Computed values

Within LAK on r²SCAN geometries, a Ga atom (neighbours O at 1.83, 1.84, 1.85 and 1.89 Å; nearest metal Zn at 2.98 Å; 4.67 Å from the defect) at an O vacancy (charge +1; the missing O was bonded to 1 Ga and 2 Zn; nearest metals Ga at 1.7 Å, Zn at 2.0 Å, Zn at 2.1 Å, Zn at 2.9 Å and Zn at 3.8 Å) in non-crystalline Ga-Zn oxide of metal composition Ga:Zn = 1:1 (remark: a learned potential made the glass; this form is never the stable one in HSE06) is found to have a l = 0 component of the spin population in the atom's PAW augmentation sphere of 0.002 electrons, a n_p↑ − n_p↓ within the atomic PAW sphere of 0.003 electrons and a d spin density integrated over the atom's PAW sphere of 0.001 electrons.

The band of the Si-O stretch of O bonded to Mo and Si (mixed with the symmetric Mo-O stretch of O bonded to Mo and Si; one mode per cell) at the reacting site after the step O-H* + O-MoCl4* → (O)2MoCl3* + HCl (earlier: MoCl5 binds at O-H and loses Cl as HCl) on amorphous SiO₂ slab bearing 4.1 OH per square nanometer of surface (1.5 nm² cell) was studied in rev-vdW-DF2 (remark: not checked against measurements; one small patch, and a learned potential made the glass; the product may have lower forms), where its IR band intensity per simulation cell (electric field along the surface normal) equals 470 km/mol.